Calculated properties

We ran rev-vdW-DF2 on SiH2Cl adsorbed on Mo(111) and found that its minimum bond length from adsorbed-species silicon to surface molybdenum is 2.46 Å, its minimum bond length from adsorbed-species hydrogen to surface molybdenum is 1.95 Å, its minimum bond length from adsorbed-species chlorine to surface molybdenum is 2.49 Å, its r(Si–H) within the adsorbate is 1.63 Å and its r(Si–Cl) within the adsorbate is 2.41 Å.